DFT results

rev-vdW-DF2//r²SCAN+rVV10 run on otherwise clean Si(001)-2×1, reaction C3H7* → H* + C3H6(g) (β-hydride elimination; the group's β H atom goes to the Si atom that bore the alkyl) at the two atoms of one dimer (Si-C3H7 and Si-H), 2.36 nm² cell (remark: not checked against measurements) finished: reaction energy (to the separated products) = 1.53 eV
r²SCAN+rVV10 run on clean tungsten (110) surface, reaction [S]* + HfCl4 → Cl* + [S]HfCl3* at a full inhibitor layer of butanethiol (bound by BuSH → C4H9* + S* + ½ H2; 2.7 per nm²), surface cell area 1.48 nm² (remark: not checked against measurements) finished: reaction energy (from the separated reactants to the adsorbed products) = -0.64 eV, reaction energy (from the separated reactants to the separated products) = 4.13 eV